{"formula": "Be-doped InAlP2 (P-4m2, 6.25% of In sites substituted, 6.8×10²⁰ cm⁻³)", "case": "ordered alloy supercell, periodic charge-neutral doping, pristine r2SCAN lattice constants, SOC not included", "xc": "DFT (r2SCAN)", "remark": "not checked against measurements", "Ec(0.21 of Γ→Z) − E_CBM in the undoped host [eV]": 0.133, "change upon doping in the energy offset from the CBM of the conduction valley at fractional position 0.21 on the path from Γ to Z [eV]": -0.018, "Ec(R) − E_CBM in the undoped host [eV]": 0.264, "change upon doping in the energy offset of the R conduction valley from the CBM [eV]": -0.022}